First-principles data

[DFT-PBEsol] KAlTe2 (I4/mcm): a-axis lattice constant = 8.504 angstrom, c-axis length = 6.901 angstrom, crystallographic density Dx = 4.275 g cm⁻³, ⟨dNN⟩ = 2.852 angstrom, shortest interatomic distance d_min = 2.653 angstrom
[DFT-PBE] Au₃Cu (P4/mmm, no. 123), point defect Pd_Au (site 1 of 2), (001)-oriented, in-plane biaxial strain of +1.5%, 1 of 24 sites doped: a-axis lattice constant = 4.106 angstrom, c-axis length = 3.979 angstrom, doped-site bond distance d_avg, averaged over the 12 nearest neighbours = 2.846 angstrom, relative change in mean atomic volume = -0.575 %
[PBE+D3(BJ)] SnMoS₄ (P6̄m2, no. 187), point defect Bi_Sn, (0001)-oriented, in-plane biaxial strain of -2%, 1 of 4 sites doped: a-axis lattice constant = 3.300 angstrom, c-axis length = 12.11 angstrom, doped-site bond distance d_avg, averaged over the 6 nearest neighbours = 2.649 angstrom, relative change in mean atomic volume = 1.240 %
[DFT (LDA)] ordered PtGe₀.₅Si₀.₅ (Pmc2₁, no. 26), point defect In_Ge, substitution level 1/8: a-axis lattice constant = 3.640 angstrom, b-axis length = 6.009 angstrom, c-axis length = 5.647 angstrom, doped-site bond distance d_avg, averaged over the 8 nearest neighbours = 2.729 angstrom, relative change in mean atomic volume = 1.060 %
[DFT-PBE] Pb₂ZrTiO₆ (Pmm2, no. 25), point defect Bi_Pb, substitution level 1/6: a-axis lattice constant = 4.119 angstrom, b-axis length = 8.057 angstrom, c-axis length = 4.313 angstrom, doped-site bond distance d_avg, averaged over the 4 nearest neighbours = 2.301 angstrom, relative change in mean atomic volume = -0.767 %
[DFT-PBEsol] MoCrAl (I4mm, no. 107): a-axis lattice constant = 3.067 angstrom, c-axis length = 8.797 angstrom, crystallographic density Dx = 7.021 g cm⁻³, ⟨dNN⟩ = 2.545 angstrom, shortest interatomic distance d_min = 2.491 angstrom
[DFT (LDA)] BaSrTiSnO₆ (F4̄3m, no. 216), point defect Na_Ba, substitution level 1/4: a-axis lattice constant = 7.919 angstrom, doped-site bond distance d_avg, averaged over the 12 nearest neighbours = 2.808 angstrom, relative change in mean atomic volume = -1.039 %
[DFT (r2SCAN)] Mg₂BeCd₂Te₅ (Cm, no. 8), point defect As_Te (site 3 of 5), substitution level 1/15: a-axis lattice constant = 7.662 angstrom, b-axis length = 4.433 angstrom, c-axis length = 18.72 angstrom, doped-site bond distance d_avg, averaged over the 4 nearest neighbours = 2.540 angstrom, relative change in mean atomic volume = -1.861 %
[DFT-PBEsol] YCu (Pm-3m): a-axis lattice constant = 3.424 angstrom, crystallographic density Dx = 6.309 g cm⁻³, ⟨dNN⟩ = 2.965 angstrom, shortest interatomic distance d_min = 2.965 angstrom [observed: a = 3.477 Å (CsCl type)]
[DFT-PBE] Ga₃Te₄ (I4₁/amd, no. 141), point defect Sn_Ga (6-fold site), substitution level 1/12: a-axis lattice constant = 8.423 angstrom, c-axis length = 11.92 angstrom, doped-site bond distance d_avg, averaged over the 6 nearest neighbours = 3.060 angstrom, relative change in mean atomic volume = 1.928 %
[DFT-PBEsol] ordered Hf₀.₅Ti₀.₅N (P4/mmm, no. 123), point defect O_N (next to 2 Hf and 4 Ti), substitution level 1/16: a-axis lattice constant = 3.101 angstrom, c-axis length = 4.363 angstrom, doped-site bond distance d_avg, averaged over the 6 nearest neighbours = 2.314 angstrom, relative change in mean atomic volume = 0.378 %
[DFT-PBE] rhombohedral LaFeO₃: a-axis lattice constant = 5.622 angstrom, c-axis length = 13.47 angstrom
[DFT (r2SCAN)] Co₂NiSi₆ (P3̄m1, no. 164), point defect Ge_Si (next to 4 Co), substitution level 1/24: a-axis lattice constant = 3.766 angstrom, c-axis length = 9.282 angstrom, doped-site bond distance d_avg, averaged over the 4 nearest neighbours = 2.348 angstrom, relative change in mean atomic volume = 0.624 %
[DFT-PBEsol] Pb₅SSe₂Te₂ (Cm, no. 8): a-axis lattice constant = 7.590 angstrom, b-axis length = 4.381 angstrom, c-axis length = 18.06 angstrom
[DFT-PBEsol] Nb₂O₅ (Pmmn, no. 59): a-axis lattice constant = 3.821 angstrom, b-axis length = 12.89 angstrom, c-axis length = 3.952 angstrom
[DFT-PBEsol] Hg₄S₂SeTe (Cm, no. 8): a-axis lattice constant = 14.38 angstrom, b-axis length = 4.314 angstrom, c-axis length = 7.478 angstrom, crystallographic density Dx = 7.801 g cm⁻³, ⟨dNN⟩ = 2.593 angstrom, β angle of the conventional unit cell = 99.98 °
[DFT-PBE] Si₂CGe (R3m, no. 160), point defect P_Ge, with 25% phosphorus: a-axis lattice constant = 3.565 angstrom, c-axis length = 17.52 angstrom, doped-site bond distance d_avg, averaged over the 4 nearest neighbours = 2.128 angstrom, relative change in mean atomic volume = -0.937 %
[PBE+D3(BJ)] Ga₂GeSe (R3m, no. 160), point defect Zn_Ga (next to 3 Ge and 1 Se), substitution level 1/32: a-axis lattice constant = 4.108 angstrom, c-axis length = 19.80 angstrom, doped-site bond distance d_avg, averaged over the 4 nearest neighbours = 2.431 angstrom, relative change in mean atomic volume = -0.152 %
[DFT-PBEsol] In5AlSb6 (Pmm2): a-axis lattice constant = 4.567 angstrom, b-axis length = 13.73 angstrom, c-axis length = 6.443 angstrom
[PBE+D3(BJ)] ordered In₀.₅Ga₀.₅Se (R3m, no. 160): a-axis lattice constant = 3.897 angstrom, c-axis length = 24.46 angstrom
[DFT-PBE] dolomite-type CaB₂SnO₆, point defect Al_Sn, substitution level 1/4: a-axis lattice constant = 4.881 angstrom, c-axis length = 16.27 angstrom, doped-site bond distance d_avg, averaged over the 6 nearest neighbours = 1.957 angstrom, relative change in mean atomic volume = -2.035 %
[r2SCAN+rVV10] WMoSe₂Te₂ (P3m1, no. 156): a-axis lattice constant = 3.417 angstrom, c-axis length = 27.36 angstrom
[DFT-PBEsol] Ga₄PAs₂Sb (I4̄, no. 82), point defect Ge_Sb, substitution level 1/4: a-axis lattice constant = 5.678 angstrom, c-axis length = 11.42 angstrom, doped-site bond distance d_avg, averaged over the 4 nearest neighbours = 2.426 angstrom, relative change in mean atomic volume = -1.419 %
[DFT (LDA)] In₂Al₂PAs₃ (R3m, no. 160): a-axis lattice constant = 4.093 angstrom, c-axis length = 40.13 angstrom
[DFT-PBE] ZnO, film, in (101̄0) orientation,, ~11 Å thick: a-axis lattice constant = 3.287 angstrom, b-axis length = 5.306 angstrom, ⟨dNN⟩ = 1.944 angstrom, thickness d from the bottommost to the topmost atom = 9.427 angstrom
[DFT-PBEsol] GaAlN2 (P3m1): a-axis lattice constant = 3.146 angstrom, c-axis length = 5.096 angstrom, crystallographic density Dx = 4.742 g cm⁻³, ⟨dNN⟩ = 1.909 angstrom, average bond length from N to its 4 closest atoms = 1.922 angstrom
[DFT-PBE] ScMg2 (I41/amd): a-axis lattice constant = 4.909 angstrom, c-axis length = 22.89 angstrom
[DFT-PBEsol] IrCo₂NiAl₄ (P4/mmm, no. 123), point defect Pd_Ni, substitution level 1/4: a-axis lattice constant = 2.909 angstrom, c-axis length = 11.45 angstrom, doped-site bond distance d_avg, averaged over the 14 nearest neighbours = 2.690 angstrom, relative change in mean atomic volume = 1.279 %
[PBE+D3(BJ)] GaGeTe (R3̄m, no. 166), point defect As_Te, with 12.5% arsenic: a-axis lattice constant = 4.063 angstrom, c-axis length = 33.77 angstrom, doped-site bond distance d_avg, averaged over the 3 nearest neighbours = 2.454 angstrom, relative change in mean atomic volume = -2.770 %
[DFT-PBE] ZnTiIr₂ (Fm3̄m, no. 225): a-axis lattice constant = 6.127 angstrom
[DFT (r2SCAN)] SnGeSiN₄ (Imma, no. 74): a-axis lattice constant = 5.878 angstrom, b-axis length = 5.931 angstrom, c-axis length = 8.359 angstrom
[DFT-PBE] WSiC2 (P63mc): a-axis lattice constant = 3.110 angstrom, c-axis length = 11.26 angstrom